Q: What does r²SCAN+U+V give for Li4Fe3CrO8 (C2/m)?
A: The average Hubbard interaction ⟨U⟩ by the linear-response (LR) method at the r2SCAN level is 4.72 eV and the mean extended Hubbard parameter V for metal–ligand pairs (r2SCAN, linear response) is 0.77 eV.

Q: What does vdW-DF-cx give for Mg3O(OH)4 (P-3m1)?
A: The atomic volume is 8.4 A^3/atom.

Task: estimate the DFT (r2SCAN) result for calcium dioxide (I4/mmm).
Answer: high-frequency dielectric constant ε∞ (r2SCAN) 3.20

Task: estimate the DFT (r2SCAN) result for Lu3AuO6 (C2/m).
Answer: E_f -2.96 eV atom⁻¹

Task: estimate the DFT (r2SCAN) result for Na2NiSnO4 (P2/m).
Answer: density 5.33 g/cm3, E_hull (compound itself excluded from the hull) 12 meV atom⁻¹ and cohesive energy 4.40 eV atom⁻¹

Task: estimate the DFT-PBE result for K2CuSb (Cmcm).
Answer: atomic volume 33.4 A^3/atom

Q: What does DFT (r2SCAN) give for K3Ag2O4 (C2/m)?
A: The total magnetic moment per atom is 0.00 μ_B/atom.

Q: What does DFT (r2SCAN) give for HfRu3B (P4/mbm)?
A: The largest site-resolved magnetic moment is 1.22 μB, the saturation magnetisation μ_0M_s is 0.00 T, the magnitude of the spin polarization at the Fermi level is 0.0 % and the min(E_non-FM) − EFM is -106 meV per magnetic atom.

Q: What does r²SCAN+U+rVV10 give for Sr3CrO5 (Pmmm)?
A: The largest site-resolved magnetic moment is 1.64 μB, the saturation magnetisation μ_0M_s is 0.00 T, the magnitude of the spin polarization at the Fermi level is 0.0 % and the min(E_non-FM) − EFM is -6 meV per magnetic atom.

Task: estimate the DFT-PBE result for K2NiF4-type Ba2ZrO4.
Answer: E_f -3.09 eV atom⁻¹

Q: What does r²SCAN+D4 give for AuAsTe (P212121)?
A: The E_f is -0.04 eV atom⁻¹.

Task: estimate the DFT-PBE result for BiCuW2O8 (P-1).
Answer: density 7.64 g/cm3, E_hull (compound itself excluded from the hull) 26 meV atom⁻¹ and cohesive energy 5.73 eV atom⁻¹

Task: estimate the DFT (r2SCAN) result for Li9(CN2)4(N3) (I-4).
Answer: atomic volume 12.3 A^3/atom

Task: estimate the PBE force theorem, Monte Carlo result for FeRuIr (Amm2) (transition: Néel).
Answer: Néel temperature T_N from force-theorem exchange parameters 584 K

Task: estimate the r²SCANh result for MgZn2Be2Se5 (P1).
Answer: E_f -1.02 eV atom⁻¹

Q: What does DFT (r2SCAN) give for NaMnCrTe2 (P-4m2)?
A: The calculated bandgap is 0.75 eV.

Q: What does DFT (r2SCAN) give for La2FeN3 (Immm)?
A: The incompressibility is 156 GPa.

Task: estimate the DFT (r2SCAN) result for Cs2Ni3Sn7 (P6/mmm).
Answer: E_f -0.19 eV atom⁻¹

Q: What does DFT-PBE give for Fe2O(PO4)F (Cc)?
A: The total magnetic moment per atom is 0.00 μ_B/atom.

Q: What does DFT (r2SCAN) give for LiMn8Ge3 (Immm)?
A: The total magnetic moment per atom is 0.77 μ_B/atom.

Q: What does the learned potential PET-MAD, at its own relaxed structure and not DFT's give for Li2CaRu3P3 (Pmmn)?
A: The average atomic volume at the MLIP-relaxed geometry is 16.77 A^3/atom, the formation energy E_f from a purely MLIP-based relaxation is -0.854 eV atom⁻¹ and the E_hull (ML potential only, no DFT relaxation) is 16 meV atom⁻¹.

Q: What does PBEsol+DMFT at 600 K give for cubic LaCuO3 (double counting: following, kelvin: 600)?
A: The DMFT magnetic-ion character of the band-edge states (lesser of the two edge values, 0 if there is no gap or a broad band defines it) is 0.0 %.

Q: What does DFT (r2SCAN) give for NpOsSi (Pnma)?
A: The E_f is -0.63 eV atom⁻¹.

Task: estimate the DFT-PBE result for Re3N7 (P-421m) (no spin).
Answer: E_f 0.40 eV atom⁻¹